DFT results

N dangling bond (backed by three Si) near the interface of Si3N4 on Si(111), 5.2 Å into the amorphous Si3N4 from interface 1, total charge 0, reaction: N-H + H′2 → N-H′ + HH′ by r²SCAN (remark: one path at one site in one model; only H's modes are counted; not checked against measurements) => ΔZPE of the forward barrier for H -0.114 eV, ΔZPE of the forward barrier for D -0.081 eV, ZPE correction to the reverse activation energy (H) -0.114 eV, ΔZPE‡_rev (D) -0.081 eV, ΔE_ZPE (reaction, H) 0.000 eV, ZPE correction to the reaction energy (D) 0.000 eV
cubic C (space group Fd-3m), Ge(C)-N(C) pair, charge 0, spin 1/2, about Cs symmetry by PBEsol on HSE06 geometries => net spin magnetization summed over all C sites 0.81 electrons, net spin magnetization summed over all Ge sites 0.00 electrons, net spin magnetization summed over all N sites 0.18 electrons
Si-terminated bare CoSi2(111) surface (outermost trilayer Si-Co-Si), Cl atom (in AlCl2; bonded to Al; one of 2 alike) of reacted AlMeCl2 (split into AlCl2 (on Co) and CH3 (on Si)), coverage 0.91 per nm² by r2SCAN ΔSCF on r2SCAN+rVV10 geometries (remark: its lab check passed, but had no case like this; other products may be lower) => Cl 2p3/2 binding energy (referenced to the Fermi level, calibrated to one measured line) 198.24 eV
tetragonal Al3Ru2 (space group I4/mmm), Co(Al), the lowest of the inequivalent sites by PBEsol on r2SCAN geometries (remark: not checked against measurements) => Co impurity formation energy, referenced to bulk Co and bulk Al 1.94 eV